Calculated properties

crystal; space group; system; functional; remark; result
am-HfO2 with a surface OH concentration of 6.7 per nm²; -; "Hf atom (in C6H17HfN2O; bonded to O and 2 N, and to 3 O of the surface) of the adsorbed product of the step O-Hf(NEtMe)3* + H2O → O-Hf(NEtMe)2(OH)* + HNEtMe (earlier: Hf(NEtMe)4 binds at O-H and loses NEtMe as HNEtMe), coverage 0.84 per nm²"; HSE06 ΔSCF on r2SCAN+rVV10 geometries; "its lab check passed, but had no case like this; one small patch, and a learned potential made the glass; the product may have lower forms; less sure for a transition metal in a compound"; Hf 4f7/2 CLS relative to the substrate component -0.59 eV
interstitial hydrogen near the interfaces of SiO2 with the two polar faces of 4H-SiC (model 3); -; 1.2 Å into the amorphous SiO2 from interface 1, the Si face, (0001), of 4H-SiC against SiO2, bonded to 1 C at charge +1, bonded to 1 Si at charge -1; HISS; "one site in one model; the same calculation in HSE06 missed its lab check"; effective correlation energy U_eff at charge state 0 1.11 eV
otherwise clean Si(001)-2×1, with its top layer of Ge; -; "reaction C3H7* → H* + C3H6(g) (β-hydride elimination; the group's β H atom goes to a surface Ge atom that is two bonds from its site) at the two atoms of one dimer (Ge-C3H7 and Ge-H), 2.36 nm² cell"; rev-vdW-DF2//r2SCAN+rVV10; "not checked against measurements; a state with two lone dangling bonds may have a lower, spin-polarized form"; "E(separated products) − E(initial state) 1.94 eV; ΔE_rxn to the adsorbed products, prior to product desorption 1.06 eV; energy cost of releasing the product molecule from the surface into the gas phase 0.89 eV"
bare, unpassivated (110) In0.5Ga0.5As; -; C atom (bonded to 3 H and C) of intact adsorbed acetic acid, coverage 0.69 per nm²; HSE06 ΔSCF on r2SCAN+rVV10 geometries; "its lab check passed, but had no case like this; the alloy is an ordered stand-in"; C 1s binding energy (referenced to the vacuum level of the adsorbate-free surface, calibrated to one measured line) 290.79 eV
α-quartz SiO2; P3221; complex of lithium in an interstitial position and a tin atom occupying a silicon lattice site, charge 0, spin 1/2, about C1 symmetry, nucleus: O with 1 Si at 1.59 Å and 1 Sn at 1.97 Å, 1.97 Å from the atom with the most spin; DFT-HSE06; -; net p-electron spin within the atom's projector augmented-wave sphere 0.108 electrons
gaseous Mo((CH3)3CNH)((CH3)3CN)Cl3; -; -; ωB97X-D3(BJ); -; magnitude of the dipole moment 5.99 D
reaction Al(CH3CH(CH2)CH3)2(Cp)* → Al(CH3CH(CH2)CH3)2* + (Cp)* on Al/Cu-terminated θ-CuAl2(101); -; -; RPBE//rev-vdW-DF2; this method puts whole depositions too far uphill; surface reaction energy ΔE, each adsorbate in its own cell -0.25 eV
gaseous Ca(allyl)2; -; name: bis(allyl)calcium; G0W0@ωB97X-D3(BJ)//ωB97X-D3(BJ); -; vertical ionization energy from occupied level 1 (counted from the HOMO, degenerate levels as one) 7.5 eV
amorphous indium gallium zinc oxide with an atomic ratio of In:Ga:Zn = 4:1:1; -; O atom (of those within 4 Å) whose 1s level changes most at an O vacancy holding one H (charge +1); HSE06 ΔSCF on r2SCAN geometries; "not checked against measurements; a learned potential made the glass; some sites include a lasting rearrangement of the glass"; 1σ spread of the O 1s core-level binding-energy shift over 21 sites 0.40 eV
wurtzite BeO; P63mc; hafnium in an interstitial position, in the lowest form on its migration path; DFT-HSE06; "a rival form or path lies close; not checked against measurements"; "lowest diagonal component of the elastic dipole tensor in its principal axes, for charge state +2 and a Fermi level at the valence band edge (positive if it swells the crystal) 30.0 eV; P2 (principal elastic dipole components ordered P1 ≤ P2 ≤ P3, positive = expansive), q = +2, EF = E_VBM 32.4 eV; largest elastic dipole eigenvalue at charge +2, Fermi energy at the valence-band maximum (positive if the lattice expands) 43.0 eV"
first transition state in the aqueous oxidation of the Si-Si bond of SiHF2-SiH3 (a cluster model of silicon) by H2O2 with HCl; -; "3 further explicit waters, etchant at 1 mol/L, its parts already together, multistep oxidation; at this point: Si-O forms and H transfer"; ωB97M-V/SMD//B3LYP-D4; -; "WBI(Si–Si_leaving) 0.91; IAO charge on the central Si atom 1.30 e; IAO-derived partial atomic charge on the Si being displaced 0.31 e; Wiberg bond index of the forming Si–O bond 0.41"
amorphous In-Ga-Zn oxide (In:Ga:Zn = 1:4:1); -; "H atom (neighbours Zn at 1.78 Å (which has 3 O), In at 1.87 Å (5 O); nearest O at 2.52 and 2.56 Å) at interstitial H (charge -1; as H on metal; nearest metals Zn at 1.8 Å, In at 1.9 Å, Ga at 2.9 Å, Zn at 2.9 Å and In at 3.1 Å)"; LAK on r2SCAN geometries; "such values missed their lab check, which had only other elements; a learned potential made the glass; usually not the lowest form at this charge; the sign means little, as η is near 1"; "nuclear quadrupole coupling constant C_Q of ²H 0.038 MHz; electric-field-gradient (EFG) asymmetry η 0.89"
AlN with dual cation substitution by Mg (16.7%) and Ti (16.7%) in the layered-hexagonal (h-BN-type) phase, layers held planar; -; clamped to the wurtzite phase's (0001) plane at +3% biaxial strain, one quasi-random Al32Mg8Ti8N48 cell; r2SCAN+rVV10; -; "average effective coordination number of N 4.3; average bond length lav of N 1.937 angstrom"
pristine Ru(0001); -; "band of the skeletal bend at Si bonded to three C and three Ru (mixed with the symmetric Ru-Si stretch of Si bonded to three C and three Ru; Ru-C stretch of CH3 bonded to Ru and Si; one mode per cell) at the reacting site before the step SiMe3* → SiMe2* + Me* (earlier: SiMe3(NMe2) dissociates at its bond to NMe2), 1.0 nm² cell"; rev-vdW-DF2; not checked against measurements; infrared band strength per cell for out-of-plane polarisation 4.5 km/mol
wet-etch cleavage of the Si-C bond of SiF3-C2H5 by HF2⁻ in water (cluster stand-in for an as-deposited or plasma-exposed low-k film); -; 3 further explicit waters, etchant at 1 mol/L, associative path; ωB97M-V/SMD//B3LYP-D4; this method missed its lab check; "electronic energy of the pre-reaction complex with respect to the separated reactants -25.0 kJ/mol; electronic energy of the Si–F bond-forming first transition state with respect to the separated reactants -26.7 kJ/mol; electronic energy of adduct IM1 with respect to the separated reactants -59.9 kJ/mol; ΔEel of the second saddle point vs. separated reactants, Si-F forms and H transfer -31.9 kJ/mol; ΔE_elec of INT2 (adduct) vs. separated reactants -43.0 kJ/mol; relative electronic energy of TS3 (Si–C scission with H transfer, separated reactants = 0) 43.8 kJ/mol"
polar orthorhombic (Pca21) HfO2 with Ba on 6.25% of the cation sites and compensating vacancies on 3.12% of the O sites; -; (111) film at +2% biaxial strain, one quasi-random Hf30Ba2O62 cell, single domain, axis 1 the long one and 3 along the polarization as counted from fluorite; r2SCAN+rVV10; functionals disagree widely; "clamped-ion piezoelectric constant e33 0.42 C/m²; e33, ionic part -1.72 C/m²"